1. tetragonal NiRhZn2 (P4/mmm), neutral Zn vacancy defect (Vac_Zn), cell size N_atoms = 32: r2SCAN+rVV10 D(E) averaged from about 0.4 eV below to about 0.4 eV above EF 0.568 states/eV per atom